| Compound | System | Functional | Result |
|---|---|---|---|
| wurtzstannite Ag2ZnSnS4 | - | HSE06@PBE | calculated direct band gap 1.384 eV |
| ZrSnSe4 | sheet, +2% in-plane uniaxial strain perpendicular to the shortest lattice vector | DFT (PBEsol) | electronic DOS in a window of about ±0.2 eV centered on the Fermi energy 0.192 states/eV per atom; E_strained − E_unstrained 2.527 meV atom⁻¹; uniaxial membrane stress (negative in compression) 1.010 N/m |